DFT results

compound  case  functional  remark  log10 uptake rate on Cu(111) minus log10 uptake rate on HfO2 at 250 °C
clean (111) surface of copper in comparison with amorphous HfO2 bearing 6.7 OH per square nanometer  initial uptake of MoO2Cl2 with no inhibitor, under 10 Pa of precursor  transition-state theory on r²SCAN+rVV10 (no better than guessing on published processes)  this method missed its lab check on sticking probabilities; first steps on ideal surfaces, not a film's selectivity; one patch of a glass that a learned potential made; this approach missed its lab check on selectivity  -0.1